## TaC (P63mc), started as P63mc (form 2)
PBE results
density of states within about 0.2 eV of the Fermi energy: 0.353 states/eV per atom

## TiTaC2 (P4/mmm), +2% [100] uniaxial strain, lateral dimensions fixed
r2SCAN results
density of states within about 0.2 eV of the Fermi energy: 0.289 states/eV per atom
Fermi-surface average of vF: 7.168 10⁵ m/s
energy relative to the unstrained structure: 7.677 meV per atom
σ_uniaxial (tensile > 0): 11.21 GPa

## SiSeBr2 (C2/m)
rSCAN results
density of states within about 0.2 eV of the Fermi energy: 0.235 states/eV per atom

## NiCu (Cmmm), at a pressure of 12 GPa
WC results
remark: doubtful
density of states within about 0.2 eV of the Fermi energy: 0.818 states/eV per atom

## TiSSe, two-dimensional crystal
PBEsol results
density of states within about 0.2 eV of the Fermi energy: 0.254 states/eV per atom
average two-dimensional elastic modulus E2D: 65.95 N/m

## ZrTi2N3 (I4/mmm)
LAK results
density of states within about 0.2 eV of the Fermi energy: 0.383 states/eV per atom

## body-centered cubic Rb, ε_[001] = +3%, uniaxial
RPBE results
density of states within about 0.2 eV of the Fermi energy: 0.927 states/eV per atom
Fermi-surface average of vF: 7.400 10⁵ m/s
energy relative to the unstrained structure: -0.495 meV per atom
σ_uniaxial (tensile > 0): -0.023 GPa

## GaBPAs (P3m1)
PBEsol results
density of states within about 0.2 eV of the Fermi energy: 0.115 states/eV per atom